Calculated properties

O_i defect in amorphous In-Ga-Zn oxide, cation ratio In:Ga:Zn = 5:1:6 by DD-PBE0 (remark: a learned potential made the glass; not checked against measurements; it may sooner change its charge at most sites; a lower hop is often missed) → standard deviation over sites of the lowest single-hop barrier (charge 0, the O-O bond passes to another pair of O) 0.34 eV
O_i defect in amorphous In-Ga-Zn oxide, cation ratio In:Ga:Zn = 1:3:2 by HSE06 (relaxed in HSE06) (remark: a learned potential made the glass; not checked against measurements; it may sooner change its charge at most sites; a lower hop is often missed) → standard deviation over sites of the lowest single-hop barrier (charge 0, the O-O bond passes to another pair of O) 0.23 eV
H interstitial in amorphous In-W-O (In:W = 14:1) by HSE06 (relaxed in HSE06) (remark: a learned potential made the glass; not checked against measurements; in r2SCAN it would probably ionise first at most sites) → σ(Ea,min) over sites for a single metal-to-metal H hop, q = -1 0.38 eV
extra H atom placed interstitially in amorphous In-Ga-Sn-Zn oxide with In:Ga:Sn:Zn = 2:1:1:2 by DD-PBE0 (remark: a learned potential made the glass; not checked against measurements; in r2SCAN it would probably ionise first at some sites) → σ(Ea,min) over sites for a single metal-to-metal H hop, q = -1 0.27 eV